DFT results

Task: estimate the r2SCAN result for monoclinic scandium nickel indium silicide (Sc4Ni2In3Si) (Pm).
Answer: ΔE_f -0.57 eV/atom

Task: estimate the HSE06 result for KRuO3 (R-3).
Answer: largest atomic magnetic moment 1.54 μ_B, saturation magnetic polarisation J_s 0.00 T and energy change from FM to the most stable non-FM ordering -204 meV per magnetic atom

Q: What does HSE06 give for rhombohedral strontium tin nitride (SrSnN2) (R-3m)?
A: The theoretical bandgap energy is 2.16 eV.

Task: estimate the HSE06 result for TiTcO4 (I41md).
Answer: theoretical bandgap energy 1.75 eV

Task: estimate the r2SCAN+rVV10 result for triclinic Ti2VTeSe4 (P-1).
Answer: ΔE_f -1.15 eV/atom

Q: What does r2SCAN give for triclinic barium chromium tin sulfide (BaCr2SnS5) (P-1)?
A: The theoretical bandgap energy is 1.46 eV.

Task: estimate the r2SCAN+U result for trigonal lithium vanadium fluoride (LiV2F6) (P321).
Answer: theoretical bandgap energy 0.21 eV

Task: estimate the r2SCAN result for MgZr2O2N2 (F-43m).
Answer: shear elastic modulus 86 GPa and Young modulus 218 GPa

Q: What does r2SCAN+U give for monoclinic BaLaYMnO6 (P21)?
A: The theoretical bandgap energy is 2.86 eV.

Q: What does r2SCAN give for monoclinic strontium iron gold sulfide (Sr2FeAuS4) (Pm)?
A: The volumetric mass density is 4.80 g/cm3, the energy relative to the most stable decomposition products is 66 meV atom⁻¹ and the cohesive energy per atom is 4.31 eV/atom.

Task: estimate the r2SCAN+DMFT at 600 K with a fixed double counting result for hexagonal Mn2GeC (P63/mmc) (double counting: fixed, bands: r2scan, kelvin: 600).
Answer: share of the density of states projected onto magnetic ions at the poorer gap edge in dynamical mean-field theory (0 if there is no gap or a wide band sets it) 0.00 %

Q: What does PBEsol+DMFT at 600 K with a fixed double counting, paramagnetic give for cubic Zr3MnRuAlO (F-43m) (double counting: fixed, bands: pbesol, kelvin: 600)?
A: The DMFT gap in the paramagnetic phase is 0.0 eV, the DMFT persistent local moment is 2.04 μ_B and the instantaneous on-site magnetic moment m_inst (DMFT) is 2.8 μ_B.